- Rb4TiVF10 (C2/m, No. 12): GAM largest atomic spin magnetic moment 2.188 μB
- Zn4Sn4PNAs6 (P1, No. 1): GGA-PBEsol E_form -0.1 eV atom⁻¹
- Lu4As2SbBi (P2/m, No. 10): BEEF-vdW DOS within ~0.4 eV of EF 0.173 states/eV per atom
- Mg2Hf3ZrIn2 (Fmmm, No. 69): HSE06 atomic volume 21 A^3/atom
- Zn2Si2AsP3 (C2): GGA-PBEsol VRH shear modulus G 52.37 GPa, isotropic Young's modulus in the Voigt–Reuss–Hill (VRH) scheme 131.1 GPa, mixing energy relative to ZnSiP2 and ZnSiAs2 in the I-42d structure 4.110 meV per atom, νH 0.252, longitudinal acoustic velocity (polycrystalline average) 6.440 km s⁻¹, polycrystalline transverse sound velocity 3.709 km s⁻¹
- Nb3MnSe6 (P6322, No. 182), I substitutional on Se, 1 in 24: GGA-PBEsol DOS within ~0.4 eV of EF 0.364 states/eV per atom, spin polarisation near the Fermi level 47.48 %, total spin magnetic moment of the cell 17.54 μB, largest atomic spin magnetic moment 3.965 μB
- Ti4GaC2S (P-6m2, No. 187), Ge substitutional on Ga, 1 in 4: r²SCAN a 3.137 angstrom, c-axis length 12.21 angstrom, average distance from the dopant site to its 12 nearest neighbors 2.969 angstrom, per-atom volume change ΔV/V0 -0.362 %
- Au3Sn2Bi2 (C2/m, No. 12), As substitutional on Bi, 25% As: HISS DOS within ~0.4 eV of EF 0.318 states/eV per atom